PET-OMAD-S (machine-learned potential) gives PdSnS2 (R-3m, No. 166) a bulk modulus K of 97 GPa.

HSE06 predicts that RuAsP (Pmn21, No. 31) has a calculated E_g^dir of 1.687 eV.

r2SCAN+SOC gives VHfNbC3 (P-3m1, No. 164) an E_f of -0.76 eV per atom.

PBEsol predicts that Mg2Zn4SeTe5 (P3m1, No. 156) has a lowest zone-center optical phonon frequency (negative if imaginary) of 22.37 1/cm.

PBEsol gives V2Os (P-3m1, No. 164) an electronic DOS in a window of about ±0.2 eV centered on the Fermi energy of 0.576 states/eV per atom, a G_H of 134.1 GPa, a Young's modulus (Voigt–Reuss–Hill average) of 347.8 GPa, an elastic stiffness c11 of 453.5 GPa, an elastic stiffness c12 of 194.0 GPa and an elastic stiffness c13 of 203.8 GPa.

BEEF-vdW gives MgAg2SiS4 (I-4) a harmonic average of the effective mass of holes over crystal directions of 1.184 m0.

PET-MAD-S 1.6 (machine-learned potential) predicts that Ca2NF (calcium nitride fluoride) (Fd-3m, No. 227) has an E_f of -2.28 eV per atom.

r²SCAN predicts that Pb3Ge5 (Amm2, No. 38) has a density of 6.927 g/cc, a mean nearest-neighbor separation of 2.602 Å, a unit-cell edge length a of 4.360 Å, a unit cell dimension b of 8.602 Å, a c of 12.59 Å and a mean bond length between the Pb site and its 4 nearest neighbours of 2.777 Å.

DD-RSH-CAM gives Cs3Au2Cl (P4/mmm, No. 123) a calculated band gap E_g of 2.56 eV.

DD-PBE0 predicts that Sc2In3AlN6 (Cmmm, No. 65) has a calculated band gap E_g of 1.61 eV.

HSE06 gives MgCd2HgTe4 (P-42m, No. 111) (at 3 GPa) (remark: without LO-TO splitting) a top zone-centre optical mode of 274 1/cm.

r²SCAN gives ordered Mg0.4Zn0.6Te (R3m, No. 160) an ε(0) of 9.2.